| Crystal | Symmetry | Method | Elastic constant C44 [GPa] | ν_VRH | Empirical-model Hv [GPa] | Polycrystalline longitudinal elastic wave velocity v_l [km s⁻¹] | Transverse sound velocity v_t of the polycrystalline aggregate [km s⁻¹] | θ_D from elastic constants [K] |
|---|---|---|---|---|---|---|---|---|
| Al2Ga3PSb4 | R3m, rhombohedral | SevenNet-l3i5 (machine-learned potential) | 18.57 | 0.311 | 2.994 | 3.943 | 2.063 | 226.7 |